We ran a test of r2SCAN's magnetic order (no splitting calculated) on Cu1 O1 in No. 84 and found that its HSE06-calculated average altermagnetic (AM) splitting of opposite-spin bands is 0.000 eV. When Ge1 Mn2 O4 in No. 62 is calculated with HSE06, the HSE06-calculated average altermagnetic (AM) splitting of opposite-spin bands is 0.021 eV. We ran a test of r2SCAN+U's magnetic order (no splitting calculated) on Ca1 Cu3 Ge4 O12 in No. 204 (remark: not an altermagnet) and found that its HSE06-calculated average altermagnetic (AM) splitting of opposite-spin bands is 0.000 eV. We ran a test of r2SCAN+U+rVV10's magnetic order (no splitting calculated) on K4AgCuSiF12 in P2/m (remark: not an altermagnet) and found that its HSE06-calculated average altermagnetic (AM) splitting of opposite-spin bands is 0.000 eV. We ran HSE06 on Mg1 Ni2 O4 in No. 74 and found that its HSE06-calculated average altermagnetic (AM) splitting of opposite-spin bands is 0.071 eV. When La3TiO6 in Cmc21 is calculated with a test of r2SCAN+U's magnetic order (no splitting calculated) (remark: not an altermagnet), the HSE06-calculated average altermagnetic (AM) splitting of opposite-spin bands is 0.000 eV. We ran HSE06 on Mo1 O4 Pa1 in No. 109 and found that its HSE06-calculated average altermagnetic (AM) splitting of opposite-spin bands is 0.061 eV. When TiTcO4 in P21/c is calculated with a test of r2SCAN+U's magnetic order (no splitting calculated) (remark: not an altermagnet), the HSE06-calculated average altermagnetic (AM) splitting of opposite-spin bands is 0.000 eV. When AgVI3 in R3c is calculated with a test of r2SCAN+U+rVV10's magnetic order (no splitting calculated) (remark: not an altermagnet), the HSE06-calculated average altermagnetic (AM) splitting of opposite-spin bands is 0.000 eV. When Mo2 O3 in No. 182 is calculated with HSE06, the HSE06-calculated average altermagnetic (AM) splitting of opposite-spin bands is 0.018 eV. We ran HSE06 on Na1 Ni1 O2 in No. 33 and found that its HSE06-calculated average altermagnetic (AM) splitting of opposite-spin bands is 0.024 eV. We ran a test of r2SCAN's magnetic order (no splitting calculated) on Cu1 O3 Si1 in No. 51 and found that its HSE06-calculated average altermagnetic (AM) splitting of opposite-spin bands is 0.000 eV. When H1 N3 Sr2 in No. 109 is calculated with HSE06, the HSE06-calculated average altermagnetic (AM) splitting of opposite-spin bands is 0.077 eV. When Bi1 Mn2 O12 Sr3 Ti2 in No. 9 is calculated with a test of r2SCAN's magnetic order (no splitting calculated) (remark: not an altermagnet), the HSE06-calculated average altermagnetic (AM) splitting of opposite-spin bands is 0.000 eV. We ran a test of r2SCAN+U's magnetic order (no splitting calculated) on Ca1 Cr1 O3 in No. 127 and found that its HSE06-calculated average altermagnetic (AM) splitting of opposite-spin bands is 0.000 eV. We ran HSE06 on O5 Ti2 V1 in No. 9 and found that its HSE06-calculated average altermagnetic (AM) splitting of opposite-spin bands is 0.020 eV.